First-principles data

Q: What does B3LYP-D4/C-PCM with no outer waters give for [GeF4]2- in aqueous media (see-saw coordination, S = 0 state)?
A: The shortest bond length from Ge to F is 1.898 Å and the longest bond length from Ge to F is 2.109 Å.